Calculated properties

* GaN (P63mc), ordered alloy with In on 1 of 2 Ga sites, wurtzite structure, neutral GaInN2 cell of symmetry P3m1, In fills whole (0001) planes, in tension along [0001], other stresses relaxed: HSE06 on r²SCAN geometries (remark: not checked against measurements; earlier instabilities weren't tested) ideal tensile strength (ITS) estimate at the critical strain from r2SCAN 30.7 GPa
* Si (Fd-3m), ordered alloy with Sn on 1 of 32 Si sites, neutral Si31Sn cell of symmetry I-43m, in tension along [111], other stresses relaxed: HSE06 on r²SCAN geometries (remark: not checked against measurements; a rough estimate, from a coarse k-mesh; earlier instabilities weren't tested) ideal tensile strength (ITS) estimate at the critical strain from r2SCAN 21.3 GPa
* the Σ11 (113)[1-10] symmetric tilt grain boundary in fcc Cu, pulled along its normal at 0 K with the lateral lattice held, 22-site bicrystal 2.5 Å across at its narrowest with boundaries 12 Å apart, 450 eV cutoff: r2SCAN meta-GGA (remark: not checked against measurements; usually a few % past an instability) ideal tensile strength σ_max (peak normal stress) 22.3 GPa
* interstitial B at the Σ7 (321)[-111] symmetric tilt grain boundary in bcc W, boron at an areal density of one atom per 0.38 nm² of interface, tensile loading normal to the interface at 0 K, no transverse strain allowed, 60-site bicrystal with a minimum width of 5.5 Å and interfaces 13 Å apart: r2SCAN meta-GGA (remark: not checked against measurements; usually a few % past an instability) ideal tensile strength σ_max (peak normal stress) 38.3 GPa
* AlN (P63mc), ordered alloy with Y on 1 of 6 Al sites, wurtzite structure, neutral Al5YN6 cell of symmetry P31m, in tension along [0001], other stresses relaxed: r2SCAN meta-GGA (remark: not checked against measurements; earlier instabilities weren't tested) ideal tensile strength (first maximum of the true stress) 32.9 GPa, engineering strain at the peak of the tensile stress–strain curve 14.3 %, relative change in ideal tensile strength (ITS) compared with the undoped material -23.0 %
* C (Fd3̄m, #227), under uniaxial tension along [211], all other stress components relaxed: RPBE (remark: the same calculation in r2SCAN missed its lab check) ideal tensile strength (first maximum of the true stress) 85.6 GPa
* C_i at the Σ3(111)[11̄0] STGB in bcc Mo, carbon at an areal density of one atom per 0.17 nm² of interface, tensile loading normal to the interface at 0 K, no transverse strain allowed, 30-site bicrystal with a minimum width of 4.5 Å and interfaces 14 Å apart: RPBE (remark: not checked against measurements; a rearranged structure's, as it gave way in part first, so it may depend much on the loading steps; usually a few % past an instability) ideal tensile strength σ_max (peak normal stress) 33.8 GPa
* BAs (F4̄3m, #216), under uniaxial tension along [111], all other stress components relaxed: RPBE (remark: the same calculation in r2SCAN missed its lab check) ideal tensile strength (first maximum of the true stress) 24.8 GPa